Computed values

Compound, Case, Theory, Remark, ν̃_harm [cm-1]
amorphous SiO₂ surface with 4.1 OH groups per nm², "band of the O-H stretch of hydrogen-bonded OH bonded to Si (the highest in wavenumber of 3 such; one mode per cell) at the reacting site after the step O-H* + SiMe3(OEt) → O-SiMe2(OEt)* + CH4, 1.5 nm² supercell", rev-vdW-DF2, "such values missed their lab check in r2SCAN+rVV10; one small patch, and a learned potential made the glass; the product may have lower forms", 3316